Formula	Space group	System	Functional	Result
BeHgMg₂Se₄	R3m	-	r2SCAN meta-GGA	hole effective mass (harmonic mean over directions) 0.377 m₀
Sr₆AlFeO₂	Fm-3m	-0.5% uniaxial strain along [111]	HSE06 hybrid DFT	largest on-site spin moment 2.965 μ_B